We ran r²SCAN on HSE06 geometries on F on O's site next to F on O's site in rutile TiO2 (P42/mnm) (charge 0, spin 1, about C2 symmetry, nucleus: Ti with 6 O at 1.91 to 2.00 Å, 3.56 Å from the atom with the most spin, mean of 2 alike) (remark: hardly checked against measurements for such a metal; much of the isotropic part may be the PAW potential's error; the orbital term is left out, and may be large; in a test radical the isotropic part was over 25% off the all-electron value) and found that its ⁴⁷Ti Fermi contact term a$_{iso}$ is -0.97 MHz.